According to r2SCAN, the neutral V_O defect (site 1 of 3) in GeO₈Ti₃ (C2/m) (pure-element reservoirs, 48-atom supercell) (remark: doubtful) has an energy of formation of 4.4 eV.
At the PBE level, the P_Se defect (site 1 of 2) in ordered K₀.₅Na₀.₅LiSe (P4mm) (doped with 25% phosphorus and biaxially strained by +1% in the (001) plane) shows a total spin magnetic moment of the cell of 1 μ_B and a highest spin magnetic moment among all atomic sites of 0.413 μ_B.
According to PBEsol, the (11-20) surface of CoCu (P-6m2) (4.9 Å film) (remark: doubtful) has a degree of spin polarisation around E_F of -66.65 %.
According to PBEsol, the neutral V_Zr defect in ordered Hf₀.₂₅Zr₀.₂₅Ti₀.₅N (Pmm2) (32 atoms/cell) has a density of states N(E) averaged over approximately E_F ± 0.4 eV of 0.309 states/eV per atom.
At the PBEsol level, the Zr_Ta defect in tantalum disilicide (P3₁12) (site fraction 1/9) shows a cell parameter a of 4.783 Å, a cell length c of 6.592 Å, an average distance from the dopant site to its 10 nearest neighbors of 2.728 Å and a relative change in volume per atom of 1.291 %.
At the EAM (force field) level, PtAl7 (Fmmm) shows an average volume per atom of 16 Å3/atom.
At the r2SCAN level, a (100) slab of AsCeS (P4/nmm) (thickness t = 3.9 Å) (remark: doubtful: it includes the strain energy of another functional's geometry) shows a specific surface energy of 0.6 J m⁻².
At the PET-OMat-S (machine-learned potential) level, the (100) surface of epsilon-Ag3Sn (Pmmn) (9.6 Å film) shows a specific surface energy of 0.5 J m⁻².
At the PBE level, InGa2Al2As5 (Cm) shows a formation energy from the elements of -0.4 eV/atom.
At the rev-vdW-DF2 level, the (100) surface of IrPtSi2 (Pmn21) (3.5 Å film) shows a density of states N(E) averaged over approximately E_F ± 0.4 eV of 0.625 states/eV per atom.
According to r2SCAN, the Pb_Ga defect in CGaTi₂ MAX phase (P6₃/mmc) (Pb doping level: 12.5%) has a cell parameter a of 3.087 Å, a cell length c of 13.44 Å, an average distance from the dopant site to its 12 nearest neighbors of 2.994 Å and a relative change in volume per atom of 1.603 %.
At the PBEsol level, ordered CuIn₀.₅Al₀.₅O₂ (C2/m) (remark: without LO-TO splitting) shows a maximum zone-center phonon frequency (no LO-TO splitting) of 709 cm⁻¹.
At the PBEsol level, the neutral V_Te defect in cobalt ditelluride (Pnnm) (24 atoms/cell) shows a density of states N(E) averaged over approximately E_F ± 0.4 eV of 0.645 states/eV per atom.
According to PBE, a (112̄0) slab of C₂NbSi (R3m) (thickness t = 9.6 Å) has a workfunction of 3.9 eV.
According to PBE+D3(BJ), AlAs₂In₂Sb (P3m1) (remark: doubtful: it includes the strain energy of another functional's geometry) has a formation energy from the elements of -0.2 eV/atom.
At the r2SCAN+D3(BJ) level, BiSbSeTe₂ (C2/m) shows an electron effective mass m* of 0.10 m_0.
At the LDA level, the (10-10) surface of 2H-CuGaO2 (P63/mmc) (10.2 Å film) shows an ionization energy of 5.4 eV.
At the PBEsol level, a (311) slab of diamond-cubic germanium (H-passivated thin film, t = 3.5 Å) shows an ionization energy of 5.4 eV.
According to PBEsol, Mo substituting for Mn in SmMn2Si2 (I4/mmm) (under -3% of biaxial strain in the (001) plane (on the ordered crystal's own axes), 25% Mo) has a total spin magnetic moment of the cell of 15.99 μ_B and a highest spin magnetic moment among all atomic sites of 5.387 μ_B.
At the TPSS level, Cd₂Mg₃Te₆Zn (P31m) (remark: doubtful: it includes the strain energy of another functional's geometry) shows a formation energy from the elements of -0.7 eV/atom.
According to LDA, a 2D slab of MoS₄Zr (Pmmn) (number of layers: 2) has a workfunction of 6.3 eV.
At the r2SCAN level, LiCrF4 (P2/m) shows a highest spin magnetic moment among all atomic sites of 2.365 μ_B.
At the MACE-MPA-0+D3(BJ) (machine-learned potential) level, the Mg_Zn defect in zinc metatitanate (P1̄) (site fraction 1/6) shows a substitution energy of -3.1 eV.
According to LDA, the neutral Oᵢ defect in molybdenum mononitride (P6₃/mmc) (32 atoms/cell) has a density of states N(E) averaged over approximately E_F ± 0.4 eV of 0.414 states/eV per atom.